formula	space group	system	functional	remark	result
Ti3Cu4Ge2	#189	-	DFT-r2SCAN	-	density of states N(E) averaged over approximately E_F ± 0.2 eV 0.450 states/eV per atom
BeZnGe2As4	#82	-	WC	-	calculated E_g 0.53 eV
Sn3PbSi2	#44	(100) plane strained biaxially by +3.6%, remaining dimensions unchanged	BEEF-vdW	-	density of states N(E) averaged over approximately E_F ± 0.2 eV 0.199 states/eV per atom; energy relative to the unstrained structure 20.50 meV per atom; mean in-plane stress (negative in compression) 2.538 GPa
antimony monohydride	#11	-	rev-vdW-DF2	doubtful	a 4.591 Å; c-axis lattice parameter 4.679 Å
Cu2Co2PtNi	#123	-	WC	-	volume 11.6 Å^3/atom
LaZn4In	Cmmm	-	PET-OMAD-S (machine-learned potential)	without LO-TO splitting	ω_max(Γ) 224 cm^-1
ordered ZrNbAl0.25Ga0.75	#38	-	DFT-r2SCAN	-	average distance d_avg from Al to the 9 nearest atoms 2.823 Å
NbVB2	#38	-	r²SCAN+SOC	doubtful: it includes the strain energy of another functional's geometry	formation energy per atom -0.83 eV/atom
AuPt2	#164	keeping the IrPt2 lattice	WC	-	density of states N(E) averaged over approximately E_F ± 0.2 eV 1.192 states/eV per atom; average band velocity magnitude at E_F 4.143 10⁵ m/s
Sc2IrAg	#123	-	MACE-MPA-0 (machine-learned potential)	-	volume 18.1 Å^3/atom
Hf2N2Se	P-3m1	-	DFT-HSE06	-	calculated E_g 1.42 eV
Si4C3Ge	I-42m	-	DFT-HSE06	-	calculated E_g (direct) 0.853 eV